r²SCAN gives C trapped at a vacancy of Ti in TiAl3 (I4/mmm) (C next to 4 Al and 1 Ti) a minimum C-Al distance of 1.96 angstrom, a minimum C-Ti distance of 2.01 angstrom and a d(C–V_Ti) with the vacancy at the nearest ideal Ti site of 1.87 angstrom.